monoclinic Zn2Pb2GeO8 (space group C2/m, #12) by r²SCAN => CBM effective mass 0.20 m_e
SO2 (space group Aea2), at 0.5 GPa by r²SCAN => CBM effective mass 2.65 m_e
orthorhombic lanthanum lutetium niobium oxide (LaLu2NbO7) (space group Cmcm, #63) by GGA-PBEsol (remark: doubtful) => CBM effective mass 2.04 m_e
K2CdSnBr6 (space group R3) by GGA-PBEsol => CBM effective mass 0.39 m_e